the gas-phase dissociative electron attachment e⁻ + SiMe2(NC4H8) → SiMe(NC4H8) + CH3⁻ (ligand: pyrrolidino) was studied in r2SCAN-D4//ωB97X-D3(BJ) (remark: not checked against measurements), where its reaction threshold energy from thermochemistry at 0 K equals 2.23 eV.